First-principles data

With DFT (r2SCAN), we obtain for a substitutional beryllium impurity at the gallium site (Be_Ga) in beta-gallium oxide (C2/m, no. 12) (Ga site type: 4 × O at mean 1.84 Å, spin polarization 2 μB at q = +1 and 1 μB at q = 0) (remark: the same atoms are lower as another defect; one charge would lose its carrier to a band; the host also self-traps holes; from an extrapolated curve; such barriers missed their lab check, and real ones can be far lower) a height of the crossing point above the initial-state minimum in the configuration coordinate diagram, hole capture at q = 0 of 0.20 eV and a Marcus barrier for hole capture in charge state 0 of 0.21 eV.
With transition-state theory on r²SCAN+rVV10, we obtain for the etch step (*N)2(*NH)SiF + HCl(g) + NH3(g) → (*N)2SiClF···*NH2 + NH3(g) (HCl adding across the Si-N back bond (to *NH), with NH3 as the proton's relay) on β-Si₃N₄(0001) with surface group densities of 6.0 nm⁻² for NH₂ and 6.0 nm⁻² for NH (simulation cell of 1.50 nm²) (remark: this method missed its lab check on barriers; a higher saddle may lie on the way; a proton is already shared or passed in the adsorbed state; the saddle covers only a later part of the step) a log10(k/s⁻¹) for barrier crossing from the adsorbed state at 25 °C of -35.1, a log10(k/s⁻¹) for barrier crossing from the adsorbed state at 250 °C of -14.6 and a log10(k/s⁻¹) for barrier crossing from the adsorbed state at 600 °C of -3.7.
Calculations on Pca2₁ HfO₂ with Sc on 3.12% and P on 3.12% of the cation sites (0 GPa, Hf₃₀ScPO₆₄ quasirandom supercell, single configuration) with r²SCAN+rVV10 (remark: not checked against measurements) yield an a-axis lattice parameter of 5.238 Å, a b of 5.017 Å and a c of 5.051 Å.
With r²SCAN+rVV10//rev-vdW-DF2, we obtain for the reaction Rh(CH2CHCH2)(CO)2* → Rh(CO)2* + CH2CHCH2* on Si-terminated MnP-type RhSi(011) (axes b < a < c) precovered with 20.2 Rh per nm² (in-plane cell area 1.58 nm²) (remark: the same calculation in rev-vdW-DF2 missed its lab check on clean surfaces' barriers; the surface itself rearranges) an ETS relative to the gas-phase reactant of -5.01 eV and a ΔEa,app (covered − clean), with gas-phase reference states of -2.01 eV.
Calculations on the reaction Ge-O + NH3 → Ge-NH2 + H-O of one molecule with one Ge-O bond in glassy GeO₂ (for one representative 1.77 Å Ge–O bond, attacked Ge coordinated by 4 O, leaving O by 2 Ge, Ge–O–Ge angle 113°) with r²SCAN on r²SCAN+rVV10 geometries (remark: barely checked against measurements; a learned potential made the glass; other bonds change too; probably about 0.2 eV too low, to judge by coupled cluster on molecules; includes the molecule's move from another atom, where it may react more easily; the attacked bond doesn't fully break) yield a ΔE‡ relative to the molecule's lowest minimum beside the bond of 2.16 eV.
Calculations on CH₂C(C)C(C)CH₂/RuAl(110) with mixed Al/Ru termination with r²SCAN+rVV10//rev-vdW-DF2 (remark: the same calculation in rev-vdW-DF2 missed its lab check; the slab's lower magnetic state isn't used) yield an E_f (vs. CH₄(g), H₂(g)) of 7.03 eV.
With ωB97X-D3(BJ), we obtain for the protonolysis reaction Sc(NH₂)Br₂(g) + NH₃(g) → Sc(NH₂)₂Br(g) + HBr(g) a length of the reacting Sc–Br bond in the first reactant of 2.45 Å, a Mayer bond order in reactant 1 of the Sc–Br bond involved in the reaction of 1.02, a net charge on the Sc atom in reactant 1 by Hirshfeld partitioning of 0.66 e, a R_H–N (reacting bond in reactant 2) of 1.01 Å and a Mayer bond order of the reacting H-N bond in the second reactant of 1.00.
With r²SCAN with half a core hole, we obtain for an O atom (neighbours Ga at 1.86 Å (which has 4 O), Ga at 2.04 Å (5 O), Zn at 2.14 Å (5 O), In at 2.41 Å (6 O); 2.33 Å from the defect) at an O vacancy (charge +2; the missing O was bonded to 2 Ga and 1 Zn; nearest metals Ga at 2.0 Å, Zn at 2.2 Å, Ga at 2.2 Å, Ga at 2.9 Å and Ga at 2.9 Å) in amorphous multicomponent oxide with In, Ga and Zn cations in a mole ratio of 1:3:2 (1 eV broadening, energies calibrated against the measured ZnO peak) (remark: such values missed their lab check; a learned potential made the glass) an O K-edge onset energy (σ = 0.25 Mb) of 532.19 eV, an O K-edge absorption centroid position in the 528–548 eV window of 538.45 eV, an O K-edge XAS peak position (1st of 2 peaks) of 535.0 eV and an O K-edge absorption peak energy (2nd of 2 peaks) of 540.0 eV.
Calculations on monoclinic P21/c HfO₂ (001) sandwiched between O-terminated IrO₂(100) electrodes under short-circuit conditions (8 cation planes thick, clamped to the polar phase's lattice, twofold axis a along the polar phase's long axis, rutile IrO2 strained to fit the film, abrupt single-domain model) with PBEsol on r²SCAN+rVV10 geometries (remark: not checked against measurements; the electrode is strained by up to 5.1%; an electrode reconstructed; the reference film became distorted at an interface) yield an energy relative to the same capacitor with the film in the polar phase of -10 meV per formula unit and an energy relative to the polar capacitor attributable to the two interfaces plus the field of 0.42 J m⁻².
Calculations on an extra C atom in amorphous Ta75Si25 (in one cell, at the highest saddle of the easiest endless path, with nearby atoms Ta 2.02, Ta 2.05, Ta 2.11, Ta 2.30, Ta 2.33 Å away, without zero-point energy) with DFT (r2SCAN) (remark: not checked against measurements; the glass itself settled at a site, which makes this unsure; a most stable site has a host atom moved to another place, and a lower one may have been missed; for H in metallic glasses such barriers are mostly above the measured ones; a learned potential made the glass) yield an Ea for diffusion of 2.54 eV.
Calculations on gaseous CF3COMe (name: 1,1,1-trifluoroacetone) with binary-encounter-Bethe (BEB) theory on G0W0 levels//ωB97X-D3(BJ) (remark: this method missed its lab check) yield a total electron-impact ionization cross section at the peak of 10.6 Å².
With r²SCAN with HSE06 band edges, we obtain for a substitutional selenium impurity at the oxygen site (Se_O) in monoclinic tungsten trioxide (WO₃) (P2₁/c, no. 14) (occupying 4e with 2 W neighbours at an average 1.97 Å) (remark: a lower state may be missing; not converged with the cell's size; a charge may not be stable; the host's gap is unsure) a (+4/+2) level relative to the valence band maximum of 2.31 eV and a (+4/+2) level's depth below the conduction band minimum of 0.80 eV.
With DFT (r2SCAN), we obtain for the complex formed by a substitutional zirconium impurity at the hafnium site and a substitutional strontium impurity at the hafnium site (Zr_Hf–Sr_Hf) in baddeleyite-type hafnium oxide (net charge -2 e) a Bader charge of one O atom 0.8 Å from the defect center of -1.28 e, a partial charge q from Bader analysis of one O atom 2.5 Å away from the defect center, the lower in signed value of 2 types there of -1.36 e, a mean net Bader charge of 2 oxygen atoms located 2.5 Å from the center of the defect (algebraically higher of 2 site types there) of -1.29 e, a Bader charge of one Hf atom 2.7 Å from the defect center of 2.63 e, a Bader charge of one O atom 2.9 Å from the defect center of -1.36 e and a Bader charge of one O atom 3.0 Å from the defect center of -1.30 e.
With rev-vdW-DF2, we obtain for NH* → H* + N* on Al-terminated Ni₂Al₃(101̄1) (remark: not checked against measurements) a reaction energy at infinite separation of the adsorbed species of -0.43 eV.
With DD-PBE0, we obtain for the O₂ interstitial in amorphous In-Ga oxide with a cation ratio of In:Ga = 1:1 (remark: a learned potential made the glass; not checked against measurements; only 4 of 8 sites gave a value; it may sooner change its charge at most sites; a lower hop is often missed; one hop doesn't show how mobile it is; the sites that gave a value needn't be typical) a standard deviation across sites next to voids of the minimum single-jump diffusion barrier of O₂ (q = 0) of 0.55 eV.
With PW6B95-D3(BJ)//ωB97X-D3(BJ), we obtain for the abstraction reaction B(CH₃)₃ + OH → B(CH₂)(CH₃)₂ + H₂O in the gas phase an enthalpy change from reactants to products at 298 K of -87.8 kJ mol⁻¹.
With PBEsol on HSE06 geometries, we obtain for the complex formed by a substitutional scandium impurity at the silicon site and a substitutional scandium impurity at the silicon site (Sc_Si–Sc_Si) in 4H-silicon carbide (P6₃mc, no. 186) (4H polytype, charge -1, spin 1/2, on the quasi-cubic site of Si and the quasi-cubic site of Si, about C1 symmetry, nucleus: Si with 4 C at 1.81 to 1.89 Å, 1.81 Å from the atom with the most spin, mean of 2 alike) a spin density integrated over the atom's Voronoi cell of 0.007 electrons.
Calculations on a lone Cl ad-atom on Au(111) with DFT (PBEsol) (remark: not checked against measurements) yield an E_ads (vs. isolated atom, negative = bound) of -2.730 eV.
Calculations on an F atom (bonded to C; one of 4 alike) of intact adsorbed hexafluorobutadiene on bare, unpassivated (100) TiN (at a coverage of 0.86/nm²) with RPBE ΔSCF on r²SCAN+rVV10 geometries (remark: not checked against measurements; partly dissociated, with a bond stretched by over 18%; at best metastable, as a reacted form is lower) yield a ΔEB(F 1s) + Φ(adsorbate-free surface), relative to the average over 4 F bonded to C in gaseous C₄F₆ of -4.64 eV.
Calculations on V_O with 2 added Cl near the a-SiO₂/a-InGaZnO₄ interface (1.3 Å from interface 1 on the amorphous InGaZnO₄ side) with hybrid DFT (HSE06) (remark: one site in one model; its depth differs with its charge) yield a total spin magnetisation in charge state +1 of 1 μ_B and a largest atomic Hirshfeld spin population, on O, charge state +1 of 0.53 μ_B.
Calculations on gaseous SnH2Cl2 (name: dichlorodihydridotin) with binary-encounter-Bethe (BEB) theory on G0W0 levels//ωB97X-D3(BJ) (remark: not checked against measurements) yield a 12 eV total electron ionisation (EI) cross-section of 0.0584 Å², a 15 eV total electron ionisation (EI) cross-section of 1.69 Å², a 20 eV total electron ionisation (EI) cross-section of 4.71 Å², a 30 eV total electron ionisation (EI) cross-section of 8.55 Å², a 50 eV total electron ionisation (EI) cross-section of 11.2 Å² and a 70 eV total electron ionisation (EI) cross-section of 11.4 Å².
With HSE06 ΔSCF on r²SCAN+rVV10 geometries, we obtain for a C atom (bonded to 2 H, C and Ga, and to Zr of the surface) of intact adsorbed GaEt3 on bare, unpassivated (1̄11) surface of the monoclinic polymorph of ZrO₂ (at a coverage of 0.75/nm²) (remark: its lab check passed, but had no case like this) a C 1s binding energy (referenced to the vacuum level of the adsorbate-free surface, calibrated to one measured line) of 288.63 eV.
Calculations on the reaction La-O + NH3 → La-NH2 + H-O of one molecule with one La-O bond in glassy La₂Si₂O₇ (reaction at one typical 2.43 Å bond, where the attacked La has 8 O ligands and the departing O binds 1 Si and 2 La at 108° and 157° to that bond) with r²SCAN+rVV10 (remark: barely checked against measurements; a learned potential made the glass; other bonds change too; probably about 0.2 eV too low, to judge by coupled cluster on molecules; the search is unsure in glasses with a metal; includes a lasting rearrangement of the glass; a higher saddle may lie on the way) yield a reaction barrier measured from the free molecule and the empty glass of 1.27 eV.
Calculations on an α-In2Se3-type monolayer of In2SeTe2 (Se-In-Te-In-Te from the bottom) (the polar form is the one with its fourfold metal below, in a form with sixfold metals and the middle anion off-centre, on its own relaxed lattice) with DFT (PBEsol) (remark: not checked against measurements; rough, as the gap is nearly or fully closed; the gap closes away from the polar form, so it's sensitive to the k-mesh) yield a total energy minus that of the polar structure of -41.60 meV per 5-atom cell.